DFT results

Task: estimate the r2SCAN meta-GGA result for AgLa4Te3 (Pm-3m).
Answer: K0 55 GPa

Task: estimate the optB86b-vdW result for Sn2Te3 (R-3m).
Answer: V/N 31.5 Å^3/atom

Q: What does optB86b-vdW give for AlIrSr2 (R3m)?
A: The calculated density is 5.11 g/cm3, the decomposition energy (negative if stable) is 20 meV per atom and the D(EF) is 0.65 per eV per atom.

Q: What does r2SCAN meta-GGA give for the (11-21) surface of Sr2Rh12Bi7 (P-6) (remark: perhaps lowered by a distortion)?
A: The surface energy σ is 0.98 J/m².

Q: What does r2SCAN+rVV10 give for In3AsSe6 (P-1)?
A: The enthalpy of formation is -0.51 eV per atom.

Task: estimate the r2SCAN meta-GGA result for thortveitite-type Y2Si2O7.
Answer: calculated density 4.01 g/cm3, decomposition energy (negative if stable) -23 meV per atom and crystal binding energy relative to isolated atoms 6.91 eV per atom
Measurements on Y2Si2O7 (C2/m) find a density of 4.05 g/cm³ (keiviite, monoclinic, thortveitite group).

Task: estimate the r2SCAN+rVV10 result for Cs2Se5 (P212121).
Answer: calculated density 4.52 g/cm3, decomposition energy (negative if stable) -9 meV per atom and crystal binding energy relative to isolated atoms 2.90 eV per atom

Q: What does r2SCAN meta-GGA give for TiV2C (Cmcm)?
A: The G is 122 GPa and the modulus of elasticity is 311 GPa.

Task: estimate the phonons alone in r2SCAN, at 300 K result for Y4GeSe3 (I4/mmm).
Answer: conduction-electron mean free path at room temperature calculated with r2SCAN plus any correction for spin-orbit interaction 8.5 nm and ρph(300 K) from r2SCAN with any SOC correction 22.84 μΩ cm

Task: estimate the strained cells' stresses (r2SCAN+rVV10) result for Bi3Al4As (P-43m).
Answer: longitudinal (P-wave) modulus fed into AMSET 91 GPa

Task: estimate the HSE06 hybrid DFT result for TbGa3(BO3)4 (R32).
Answer: BTE-calculated a-axis lattice thermal conductivity κL at room temperature at the HSE06 level 4.13 W/(m·K), κL along b at room temperature (BTE, HSE06) 4.13 W/(m·K), HSE06 lattice thermal conductivity κ_lat in the c direction at room temperature from the phonon Boltzmann equation 5.84 W/(m·K), phonon mean free path at 50% cumulative lattice thermal conductivity at room temperature (BTE, HSE06) 10.5 nm, isotropic average of κl at room temperature in the absence of isotopic disorder (HSE06 Boltzmann transport calculation) 4.75 W/(m·K) and 4ph share of the total scattering rate of heat-carrying phonons at room temperature (HSE06 phonon BTE) 13.8 %

Q: What does r2SCAN meta-GGA give for the (201) face of CdCu2Sm2 (P4/mbm)?
A: The E_vac − EF is 3.36 eV.

Task: estimate the DD-r2SCANH with spin-orbit coupling result for Ta4Ag2O11 (R-3c).
Answer: bandgap difference (lowest direct − fundamental, DD-r2SCANH) 0.05 eV

Q: What does r2SCAN meta-GGA give for the (010) face of ZnCd2Se3 (Imm2)?
A: The surface energy σ is 0.37 J/m².

Task: estimate the r2SCAN meta-GGA result for Ti2HfScSb2 (I4mm).
Answer: enthalpy of formation -0.70 eV per atom

Q: What does r2SCAN meta-GGA give for Zn3AuCa2 (Cm)?
A: The V/N is 20.9 Å^3/atom.

Q: What does r2SCAN+U+rVV10 give for MoCaO3 (Pnma)?
A: The calculated density is 5.14 g/cm3 and the decomposition energy (negative if stable) is 6 meV per atom.
In the lab, it shows a density of 5.171 g/cm³ (perovskite type, X-ray cell volume).

Q: What does r2SCAN with the coupling to phonons give for Ti4ON3 (Pm-3m)?
A: The Sommerfeld constant from r2SCAN with any spin-orbit coupling correction included is 19.45 mJ/(mol K²).

Task: estimate the DFT (PBEsol) result for BeCdS2 (Pna21).
Answer: calculated density 4.13 g/cm3 and decomposition energy (negative if stable) 26 meV per atom

Task: estimate the r2SCAN+rVV10 with independent particles and HSE06's gap, at long wavelengths result for SnMgCu2Te4 (I-42m).
Answer: IPA birefringence Δn(0) in the static limit 0.194 and independent-particle refractive index in the long-wavelength limit 3.21

Task: estimate the HSE06 hybrid DFT result for BeZnGe2Sb4 (I-42m).
Answer: enthalpy of formation -0.02 eV per atom

Task: estimate the r2SCAN+U result for Co10Sr12O27 (P1).
Answer: enthalpy of formation -2.18 eV per atom

Q: What does Boltzmann equation in r2SCAN+U, with V's mass set to 24.3 give for Mg4VO5 (C2/m) (temperature: 300, mass of: V, mass: 24.3) (remark: without scattering by spins)?
A: The r2SCAN+U phonon thermal conductivity in the b direction at room temperature from the Boltzmann transport equation with one element's atomic mass changed is 39.76 W/(m·K) and the phonon thermal conductivity in the c direction at room temperature from the BTE with r2SCAN+U force constants and an artificial mass for one element is 32.48 W/(m·K).

Q: What does r2SCAN meta-GGA give for Ti2CaS4 (P-1)?
A: The enthalpy of formation is -1.82 eV per atom.

Task: estimate the harmonic phonons in HSE06 (as a correction to r2SCAN's, with PBEsol's Born charges) result for Y3Gd5O12 (I212121).
Answer: one-dimensional root-mean-square displacement of oxygen at 298 K (HSE06) 0.076 Å and O-projected mean phonon frequency ⟨ω⟩ from HSE06 392 1/cm

Task: estimate the r2SCAN meta-GGA result for the (10-13) face of GaInPd2 (P63/mmc).
Answer: surface energy σ 1.21 J/m²

Q: What does r2SCAN meta-GGA give for the (100) face of PtSrSi (P213)?
A: The surface energy σ is 1.26 J/m².

Q: What does r2SCAN+rVV10 give for the (11-20) face of Sn2CuSb3 (P3m1)?
A: The E_vac − EF is 4.41 eV.

Task: estimate the phonons alone in PBEsol, at 300 K result for Al2CaGe2 (P-3m1).
Answer: electron mean free path λ (300 K) 13.7 nm

Task: estimate the r2SCAN meta-GGA result for the (001) face of Ti2SrBaO6 (P4/mmm).
Answer: surface energy σ 1.11 J/m²

Q: What does r2SCAN+rVV10 give for V2NiSe4 (C2/m)?
A: The calculated VBM–CBM gap is 0.00 eV.

Task: estimate the perturbation theory (r2SCAN) result for antiperovskite Ca3SbN (temperature: 600, bands: hse06, carriers: holes, doping: 19).
Answer: ε∞ (AMSET input) 8.6